Calculated properties

HSE gives CuAsS [P-3m1] (-2.4% biaxial strain in the (10-10) plane) a calculated band gap of 0.00 eV.

r²SCAN predicts that VPd [P4/nmm, no. 129] (on the lattice of TaPd) has a ρλ product along [001] of 20.96 10⁻¹⁶ Ω m².

r2SCAN+rVV10 gives Nb2Ni3RhAl6 [I4mm, no. 107] (at 20 GPa) a cell volume per atom of 12.3 Å3/atom.

As measured, Al0.2Ga0.8N (alloy, P63mc) has an optical gap of 3.88 eV (film, 298 K, n-type, on sapphire, transmission cut-off near 320 nm, optical transmission). HSE gives Ga4AlN5 [I-4m2, no. 119] a calculated min. direct gap of 3.412 eV.

SOGGA gives Sr2Sn4TeS5 [C2, no. 5] (remark: doubtful: the cells may differ in a second way, such as a distortion that only some of them made, so their differences needn't come from the stated change) an orientationally averaged electronic relative permittivity ε_r,∞ of 12.51.

DFT-LDA predicts that CaAgZnSi2 [I-4m2, no. 119] (remark: without LO-TO splitting) has a highest Γ-point phonon frequency of 470 cm⁻¹.

rVV10 predicts that TiSnS2Se2 [P-3m1, no. 164] (at 6 GPa) has a lowest optical phonon frequency at Γ (imaginary shown as negative) of 46.49 cm⁻¹.

r²SCAN gives Li5NBr2 [Immm, no. 71] (at 8 GPa) a longest center-to-vertex distance in the N coordination polyhedron of 1.872 Å and a relative volume change of -17.78 %.